monoclinic Fe3Ni2 in C2/m, monoclinic / GGA-PBEsol / mean atomic volume: 10.9 Å³ per atom